First-principles data

- ReB2-type WB2 [P63/mmc], (10-10) surface, 7.6 Å film: DFT (LDA) density of states within about 0.2 eV of the Fermi level 0.296 states/eV per atom
- PtSn2VS8 [Cm]: r²SCAN+D3(BJ) magnetic moment 0.1 μB per atom
- GaCuCl2I2 [P1]: DFT (r2SCAN) lattice constant a 6.077 Å, lattice constant b 6.114 Å, lattice constant c 6.523 Å
- CdScCsBr6(11-20) surface [P312], 14.0 Å thick film: DFT (r2SCAN) electron affinity 3.9 eV
- Pt2ScLa2 [P4/mbm], Zn substitutional on Pt, 1 of 12 replaced: DFT (LDA) (remark: doubtful: it includes the strain energy of another functional's geometry) substitution energy 2.0 eV
- ZnTa2Ti2(010) surface [Fmmm], 8.7 Å thick film: DFT (r2SCAN) surface energy 2.0 J/m²
- NaH4AsO5 [P21/m], Sn substitutional on As, 1 of 4 replaced: DFT (r2SCAN) net spin moment of the cell 1 μB, largest spin moment on one atom 0.842 μB
- TiZrSiGeTe2 [Pmm2]: DFT-PBEsol transverse speed of sound in a polycrystal 2.798 km/s, elastic Debye temperature 340.2 K
- Al2Mg [Fddd], Ge substitutional on Al (next to 8 Al and 4 Mg), 1 of 16 replaced: r²SCAN+SOC (remark: doubtful: it includes the strain energy of another functional's geometry) substitution energy 0.2 eV
- chalcopyrite GaAgS2 [I-42d], Mn substitutional on Ag, 1 of 8 replaced: SOGGA11 (remark: doubtful: the moment doesn't fit the electron count, so bands are partly filled on this k-mesh) net spin moment of the cell 4.248 μB, largest spin moment on one atom 3.901 μB
- Cd6S5Se [P2/m], P substitutional on S (site 3 of 3), 1 of 10 replaced: r²SCAN+D3(BJ) calculated gap between filled and empty levels 0.000 eV
- Al4InPSb4(100) surface [I-4], 4.8 Å thick film: HSEsol (remark: doubtful) work function 5.0 eV